Computed values

Compound, Symmetry, Functional, Result
ordered Cs0.5Rb0.5ClF, "I4mm, No. 107", r²SCAN, shortest Cl–Cl bond length 2.10 Å; shortest Cl–F distance 2.27 Å; shortest Rb–F distance 2.71 Å; shortest Cs–F distance 2.95 Å
bcc Cu, -, r²SCAN, shortest Cu–Cu bond length 2.46 Å
LaO9Rb3Te2, "P63/mmc, No. 194", r²SCAN, shortest Te–O distance 1.88 Å; shortest La–O distance 2.39 Å; shortest Rb–O distance 3.02 Å
BaNb10SiO19, P63, r²SCAN, shortest Si–O distance 1.62 Å; shortest Nb–O distance 1.96 Å; shortest Ba–O distance 2.82 Å
GeNRu2Sr2, "Immm, No. 71", r²SCAN, shortest Ru–N distance 1.87 Å; shortest Ru–Ge distance 2.45 Å; shortest Sr–N distance 2.72 Å
Ga8Mo3, "C2/m, No. 12", r²SCAN, shortest Mo–Ga distance 2.54 Å; shortest Ga–Ga bond length 2.62 Å
BiRhZr, "F-43m, No. 216", r²SCAN, shortest Rh–Bi distance 2.77 Å; shortest Zr–Rh distance 2.77 Å
ordered Mg0.5Cd0.5S, "Pmn21, No. 31", r²SCAN, shortest Mg–S distance 2.44 Å; shortest Cd–S distance 2.47 Å
LaNiPRhSb, "P4/nmm, No. 129", r²SCAN, shortest Ni–P distance 2.33 Å; shortest Ni–Sb distance 2.61 Å; shortest Rh–Sb distance 2.62 Å; shortest La–Ni distance 3.08 Å
Ni4Sn3Y2Zn, "P-4m2, No. 115", r²SCAN, shortest Ni–Sn distance 2.45 Å; shortest Ni–Zn distance 2.48 Å; shortest Y–Sn distance 3.24 Å
C9H6N2O2S, "P-1, No. 2", r2SCAN+rVV10, shortest H–N distance 1.03 Å; shortest C–H distance 1.08 Å; shortest C–O distance 1.22 Å; shortest C–N distance 1.33 Å; shortest C–C bond length 1.35 Å; shortest C–S distance 1.75 Å
BaYTe2, R-3m, r2SCAN+rVV10, shortest Y–Te distance 3.12 Å; shortest Ba–Te distance 3.42 Å